Simulation summary

Sb$_{4}$O$_{5}$Br$_{2}$ in P2$_{1}$/c was studied in r2SCAN+rVV10, where its self-trapped hole level depth equals 0.83 eV and its self-trapped hole (STH) binding energy equals 0.072 eV. Within r2SCAN+rVV10, Cs$_{2}$TeOF$_{4}$ in Cmcm is found to have a self-trapped hole level depth of 3.38 eV and a self-trapped hole (STH) binding energy of 1.619 eV. Within DFT-r2SCAN, K2In2B2P4O16(OH)2 in P-1 is found to have a self-trapped hole level depth of 2.30 eV and a self-trapped hole (STH) binding energy of 0.949 eV. PbTi$_{2}$O$_{6}$ in C2/m was studied in DFT-r2SCAN, where its self-trapped hole level depth equals 1.59 eV, its self-trapped hole (STH) binding energy equals 0.36 eV and its depth of the self-trapped hole level on O equals 1.59 eV. Within DFT-r2SCAN, Ga$_{4}$Al$_{2}$O$_{9}$ in P$\bar{3}$c1 is found to have a self-trapped hole level depth of 2.09 eV and a self-trapped hole (STH) binding energy of 0.704 eV. Within DFT-r2SCAN, LaSiO$_{3}$F in P$\bar{6}$2c is found to have a self-trapped hole level depth of 2.19 eV and a self-trapped hole (STH) binding energy of 0.815 eV. Within DFT-r2SCAN, Rb2LiAsO4 in Cmc21 is found to have a self-trapped hole level depth of 2.26 eV and a self-trapped hole (STH) binding energy of 0.78 eV. BiKP2S6 in P21 was studied in DFT-r2SCAN, where its self-trapped hole level depth equals 1.52 eV and its self-trapped hole (STH) binding energy equals 0.47 eV. Within r2SCAN+rVV10, cesium hexahydroperoxostannate (Cs$_{2}$SnO$_{12}$H$_{6}$) in P$\bar{3}$ is found to have a self-trapped hole level depth of 3.04 eV and a self-trapped hole (STH) binding energy of 1.143 eV. Within r2SCAN+rVV10, TeSeO$_{4}$ in Cc is found to have a self-trapped hole level depth of 1.30 eV and a self-trapped hole (STH) binding energy of 0.47 eV. Within DFT-r2SCAN, indium disilicate (In$_{2}$Si$_{2}$O$_{7}$) in C2/m is found to have a self-trapped hole level depth of 2.24 eV, a self-trapped hole (STH) binding energy of 0.91 eV and a depth of the self-trapped hole level on O of 2.24 eV. Within DFT-r2SCAN, zinc peroxide (ZnO$_{2}$) in Pa$\bar{3}$ is found to have a self-trapped hole level depth of 0.49 eV and a self-trapped hole (STH) binding energy of 0.053 eV. Ba2Y2O5 in Pbam was studied in DFT-r2SCAN, where its self-trapped hole level depth equals 1.64 eV and its self-trapped hole (STH) binding energy equals 0.66 eV. ErTiO$_{3}$Br in C2/m was studied in DFT-r2SCAN, where its self-trapped hole level depth equals 1.67 eV and its self-trapped hole (STH) binding energy equals 0.57 eV. Within DFT-r2SCAN, SnGe$_{2}$O$_{6}$ in C2/c is found to have a self-trapped hole level depth of 2.10 eV and a self-trapped hole (STH) binding energy of 0.78 eV. Within DFT-r2SCAN, ZnAl2GeN4 in I-42m is found to have a self-trapped hole level depth of 0.47 eV and a self-trapped hole (STH) binding energy of 0.07 eV.